First-principles data

| crystal | symmetry | system | theory | calculated bandgap energy [eV] |
|---|---|---|---|---|
| BaSrIr4Ge4 | Cmmm | on the lattice of SrCaIr4Ge4 | HISS | 0.00 |